formula	symmetry	functional	remark	mixing enthalpy (reference states: Pt and Ru, both in space group Fm$\bar{3}$m) [meV per atom]
Pt$_3$Ru	No. 221	WC	doubtful: it includes the strain energy of another functional's geometry	34.07
RuPt	P4/mmm	r2SCAN+rVV10	doubtful	19.61